Simulation summary

Q: What does r²SCAN+rVV10 give for the (010) surface plane of C₁₁H₁₈CdO₁₀ in P1̄ (top layer 4 H (out of H₄O), then H, CHO, O (out of H₄O) and H, from the bulk band edges)?
A: The ionization potential is 5.6 eV.